First-principles data

According to DFT (PBEsol), Ni3Ag (I4/mmm) has a magnetization M of 0.4 Bohr magnetons per atom.

At the hybrid DFT (HSE06) level, ordered MgS0.5Te0.5 (No. 122) shows a calculated lowest direct band-gap energy E_dir of 3.353 eV and a hole effective mass (harmonic mean over directions) of 0.850 m₀.

According to DFT (r2SCAN), Cd1 N2 Ti1 (No. 33) has a mean atomic volume of 14 A^3/atom.

According to DFT (PBEsol), Ir5 Mn1 V4 (No. 123) has a DOS within ~0.2 eV of E_F of 1.062 states/eV per atom, a spin polarization around the Fermi energy of 1.85 % and a largest single-site spin moment (m_max) of 1.083 Bohr magnetons.

At the r2SCAN+D3(BJ) level, CuCN (P6mm) (on the lattice of AuCN) shows an average electron effective mass of 0.41 m₀.

According to rMS-RPBEl, Co1 Ga1 Ge1 (No. 129) ((001)-plane biaxial strain: -1.2%) has a calculated energy gap of 0.0 eV.

At the DFT (r2SCAN) level, ordered Hf0.5Ti2.5C2 (No. 156) shows an E_f of -0.8 eV per atom.

At the r2SCAN+D3(BJ) level, Br3 H1 Si1 (No. 173) (under 4 GPa) shows a lowest zone-centre optic mode frequency (negative when imaginary) of 59.69 cm⁻¹.